Computed values

## monoclinic Mg3Cd3S4Se2 (space group C2/m, No. 12)
PBEsol results
remark: doubtful
average electron effective mass: 0.26 m₀

## rhombohedral W2ZnNd2Pb2O12 (space group R-3, No. 148)
MACE-MPA-0+D3(BJ) (machine-learned potential) results
remark: without LO-TO splitting
highest-frequency Γ mode without LO–TO splitting: 788 cm⁻¹

## tetragonal Ir2Ru4Ti3Hf3 (space group P4/mmm, No. 123)
PBEsol results
formation enthalpy: -0.74 eV atom⁻¹

## CuNbO3 (space group P21/c)
HSE06 results
theoretical Eg: 1.83 eV
observed: CuNbO3 (C2/m): band gap = 2.0 eV (approximate value)

## orthorhombic InPd4Au (space group Cmmm, No. 65)
HSE06 results
remark: doubtful: it relaxed to a cell whose proportions differ from the given one's by over 8%
formation enthalpy: -0.44 eV atom⁻¹

## FeTaTe3 (space group P21/m), spins alternating (010) planes
rev-vdW-DF2 results
magnetization M: 0.00 μB/atom

## HfTiO4 (space group P-421m), +1.6% biaxial strain in the (001) plane
PET-MAD-S 1.6 (machine-learned potential) results
average volume per atom: 11.7 A^3/atom

## hexagonal Ge3SiC4 (space group P-6m2, No. 187), uniaxially strained by -2% along [11-20]
rev-vdW-DF2 results
average volume per atom: 15.0 A^3/atom